{"formula": "gas-phase reaction CH3NCCH2 → CH2CN + CH3", "xc": "PBE0-D3(BJ)", "reaction enthalpy at 298 K [kJ/mol]": 228.5, "entropy change on reaction at a temperature of 298 K and a pressure of 1 bar [J/(mol K)]": 154}
{"formula": "gas-phase reaction SiMe3(OtBu) → SiMe3(OH) + Me2C=CH2", "xc": "CCSD(T)//PBE0-D3(BJ)", "remark": "not checked against measurements", "reaction enthalpy at 298 K [kJ/mol]": 55.5}
{"formula": "the gas-phase reaction NbOCl3 → NbOCl2 + Cl", "xc": "ωB97M-V//PBE0-D3(BJ)", "remark": "not checked against measurements", "reaction enthalpy at 298 K [kJ/mol]": 429.8}
{"formula": "gas-phase reaction Sc(MeCp)3 + H2O → Sc(MeCp)2(OH) + MeCpH", "xc": "r2SCAN-D4//PBE0-D3(BJ)", "remark": "not checked against measurements", "reaction enthalpy at 298 K [kJ/mol]": -47.6}
{"formula": "gas-phase reaction GaH2(NHtBu) → GaH + tBuNH2", "xc": "ωB97M(2)//PBE0-D3(BJ)", "remark": "not checked against measurements", "reaction enthalpy at 298 K [kJ/mol]": 118.6}
{"formula": "VOCl3 + BH3 → VH(O)Cl2 + BH2Cl (gas-phase ligand exchange)", "xc": "PW6B95-D3(BJ)//ωB97X-D3(BJ)", "remark": "not checked against measurements", "enthalpy of reaction at 298 K [kJ/mol]": 32.2}
{"formula": "gas-phase reaction H2O2 → 2 OH", "xc": "ωB97M-V//PBE0-D3(BJ)", "remark": "not checked against measurements", "reaction enthalpy at 298 K [kJ/mol]": 205.6}
{"formula": "gas-phase reaction Mo(PhMe)2 → Mo(PhMe) + PhMe", "xc": "RPBE//PBE0-D3(BJ)", "remark": "not checked against measurements", "reaction enthalpy at 298 K [kJ/mol]": 270.2}
{"formula": "gas-phase reaction Ir(cod)Cp → Ir(cod) + Cp", "case": "cod: 1,5-cyclooctadiene", "xc": "r2SCAN-D4//PBE0-D3(BJ)", "remark": "not checked against measurements", "reaction enthalpy at 298 K [kJ/mol]": 451.7}
{"formula": "gas-phase reaction CoCp(CO)2 + Si(CH3)(OSiH3)3 → Co(CH3)(CO)2 + Si(OSiH3)3(cyclo[CHCHCHCHCH])", "case": "second reactant: a molecular model of a methyl; surface modeled: a low-k organosilicate", "xc": "PBE0-D3(BJ)//ωB97X-D3(BJ)", "remark": "not checked against measurements", "enthalpy of reaction at 298 K [kJ/mol]": 209.2}
{"formula": "gas-phase reaction Cu(Me-amd) → Cu + Me-amd", "case": "Me-amd: N,N'-dimethylacetamidinate", "xc": "optB88-vdW//PBE0-D3(BJ)", "remark": "not checked against measurements", "reaction enthalpy at 298 K [kJ/mol]": 239.3}
{"formula": "gas-phase reaction MoOF4 + SiH(NH2)3 → MoH(OSi(NH2)3)F4", "case": "second reactant: a molecular model of a hydride on nitride; surface modeled: silicon nitride", "xc": "PW6B95-D3(BJ)//ωB97X-D3(BJ) (ωB97X-V for some structures)", "remark": "not checked against measurements; the new group bends back onto the metal, which a surface may not allow", "enthalpy of reaction at 298 K [kJ/mol]": -44.0}
{"formula": "gas-phase reaction Sb(vinyl)3 → SbH(vinyl)2 + C2H2", "xc": "ωB97M(2)//PBE0-D3(BJ)", "remark": "not checked against measurements", "reaction enthalpy at 298 K [kJ/mol]": 156.8}
{"formula": "gas-phase oxidative addition of H2O to Pt(PF3)3 to form PtH(OH)(PF3)3", "xc": "PW6B95-D3(BJ)//ωB97X-D3(BJ)", "remark": "the same calculation in ωB97M-V missed its lab check on transition metals' reaction enthalpies; a species has a lower, rearranged form", "enthalpy of reaction at 298 K [kJ/mol]": 107.3}
{"formula": "the gas-phase protolysis Ru(C2H5)Cp(CO)2 + HCl → RuCpCl(CO)2 + C2H6", "xc": "PBE0-D3(BJ)//ωB97X-D3(BJ)", "remark": "the same calculation in ωB97M-V missed its lab check on transition metals' reaction enthalpies", "enthalpy of reaction at 298 K [kJ/mol]": -91.9}
{"formula": "gas-phase reaction Si(nPr)F3 → SiHF3 + propene", "xc": "ωB97M(2)//PBE0-D3(BJ)", "remark": "not checked against measurements", "reaction enthalpy at 298 K [kJ/mol]": 133.1}